Compound & Space group & System & Theory & Result \\
\hline
CuAuAl2Te4 & I-4 & at 2 GPa & LDA & theoretical lowest direct bandgap 0.751 eV \\
CsRb2ReO4 & I-4, No. 82 & - & HSE06 & theoretical lowest direct bandgap 3.327 eV \\
In5AlP5As & P3m1, No. 156 & - & HSE06 & theoretical lowest direct bandgap 1.286 eV \\
Al8P5Sb3 & Amm2, No. 38 & - & HSE06 & theoretical lowest direct bandgap 1.349 eV; direction-averaged hole mass mh (harmonic mean) 0.353 m0; VRH shear modulus G 42.35 GPa; polycrystalline Young's modulus (Hill) 106.9 GPa; νH 0.262; empirically predicted hardness HV 6.395 GPa \\